{"formula": "LiSr3IrO6", "sg": "R-3c, no. 167", "case": "(0001)-plane biaxial strain: -0.5%", "xc": "DFT-PBEsol", "out-of-plane strain ε_⊥ for the (0001) orientation [%]": 0.332}
{"formula": "CdHgZn2Te4", "sg": "R3m, no. 160", "case": "(0001)-plane biaxial strain: +2.25%", "xc": "DFT-PBEsol", "length of lattice vector a [Å]": 4.542, "unit-cell parameter c [Å]": 43.02, "ρ_calc [g/cm^3]": 6.185, "average distance from each atom to its closest neighbor [Å]": 2.707, "shortest center-to-vertex distance in the Cd coordination polyhedron [Å]": 2.800, "longest Cd bond length in the first coordination shell [Å]": 2.812}
{"formula": "Sr2SeSO2", "sg": "Cc", "case": "+1% biaxial strain in the (001) plane", "xc": "PBE+D4", "m_h* (harmonic average over directions) [mₑ]": 1.639, "ΔE vs. the undeformed cell [meV/atom]": 1.295, "mean in-plane stress σ_∥ (positive = tensile) [GPa]": 0.950}
{"formula": "YGaAl4N6", "sg": "Cm, no. 8", "case": "+1% biaxial strain in (001), no Poisson relaxation", "xc": "rev-vdW-DF2", "average electron effective mass [mₑ]": 0.29}
{"formula": "SnSiC2", "sg": "P63mc", "case": "-1.5% uniaxial strain along [0001]", "xc": "B3LYP", "theoretical band-gap energy [eV]": 2.62}
{"formula": "VWSb2", "sg": "P-3m1, no. 164", "xc": "DFT-PBE", "electronic density of states at the Fermi level N(E_F) [states/eV per atom]": 0.853, "spin polarization near the Fermi level [%]": -34.25, "maximum site-projected spin moment [Bohr magnetons]": 1.613}
{"formula": "tetragonal hafnium(IV) oxide", "case": "under +1.5% shear between [001] and [100]", "xc": "PET-OMat-S (machine-learned potential)", "lowest q = 0 optical phonon frequency ν_opt (minus sign if imaginary) [cm⁻¹]": 54.26}
{"formula": "ScNb2Ni2O9", "sg": "Cmc21", "xc": "PBE+U", "theoretical lowest unoccupied minus highest occupied band energy on the Brillouin-zone sampling grid (can exceed the band gap, 0 if smaller than 0.1 eV) [eV]": 0.00}
{"formula": "Mg6Cd2CN", "sg": "P4/mmm, no. 123", "xc": "SevenNet-0 (machine-learned potential)", "lowest q = 0 optical phonon frequency ν_opt (minus sign if imaginary) [cm⁻¹]": 64.65}
{"formula": "SnFeGe", "sg": "Ima2, no. 46", "case": "FM state", "xc": "DFT-r2SCAN", "remark": "doubtful: it includes the strain energy of another functional's geometry", "enthalpy of formation [eV per atom]": 0.16}
{"formula": "Sc5InN6", "sg": "P4/mmm, no. 123", "xc": "DFT-r2SCAN", "remark": "without LO-TO splitting", "highest optical phonon frequency at Γ [cm⁻¹]": 657}
{"formula": "TiMo2CrB4", "sg": "Amm2, no. 38", "case": "(100)-plane biaxial strain: -2%", "xc": "DFT-PBE", "longest Mo bond length in the first coordination shell [Å]": 2.356, "out-of-plane strain ε_⊥ for the (100) orientation [%]": 1.093}
{"formula": "HfNiGe", "sg": "F-43m, no. 216", "case": "(001)-plane biaxial strain: -1%", "xc": "GW (G0W0@PBE)", "theoretical smallest direct gap [eV]": 1.914}
{"formula": "ordered Al0.25In0.75P", "sg": "P-43m, no. 215", "xc": "DFT-PBEsol", "remark": "doubtful", "relative permittivity ε_r (electronic contribution, averaged over directions)": 10.32, "orientationally averaged refractive index in the long-wavelength limit": 3.213}
{"formula": "SnMoS4", "sg": "Cm, no. 8", "case": "-4.5% biaxial strain in (100), no Poisson relaxation", "xc": "PBE+D3(BJ)", "average DOS within approximately ±0.2 eV of the Fermi level [states/eV per atom]": 0.346, "ΔE vs. the undeformed cell [meV/atom]": 48.86, "mean in-plane stress σ_∥ (positive = tensile) [GPa]": -9.683}
{"formula": "ordered GaSe0.5S0.5", "sg": "P-6m2, no. 187", "case": "uniaxial strain ∥ [1-100]: -2%", "xc": "GLLB-SC", "m_h* (harmonic average over directions) [mₑ]": 0.380}